According to LDA, a (1 0 1)-oriented surface of Cu$_{2}$GeSe$_{4}$ in I$\bar{4}$2m, #121 (9.5 Å thick film) (remark: doubtful: it includes the strain energy of another functional's geometry) has a γ$_{surf}$ of 0.5 J m⁻². At the LDA level, Ga$_{4}$PSb$_{3}$ in P$\bar{4}$3m, #215 shows an enthalpy of formation of -0.2 eV per atom. At the PBE level, a (11$\bar{2}$0)-oriented surface of Se$_{2}$Te$_{3}$Zn$_{5}$ in R3m, #160 (4.3 Å thick film) shows an ionisation energy of 5.6 eV. According to AM05, LiNaNbS$_{6}$Ta in R3, #146 has an enthalpy of formation of -1.1 eV per atom. According to PBEsol, NbSi$_{6}$TaTi in P2, #3 has a computed E$_{gap}$ of 0.0 eV. According to PBE, the (100) surface of K2Au3 in Immm (4.8 Å film) has a D(E) averaged from about 0.2 eV below to about 0.2 eV above E$_{F}$ of 0.372 states/eV per atom. According to PBEsol, a (1 1 0)-oriented surface of beta-cristobalite O$_{2}$Si in I$\bar{4}$2d, #122 (8.8 Å thick film) has a γ$_{surf}$ of 2.0 J m⁻². Experimentally, O2Si (phase not stated) has a mean surface energy of 0.2577 J/m² (powder, filler surface in air, sum of dispersion and polar components, gravimetric wetting measurement). According to PBEsol, a (1 1 0)-oriented surface of Mo$_{3}$W in P4/mmm, #123 (6.7 Å thick film) has a workfunction of 4.8 eV.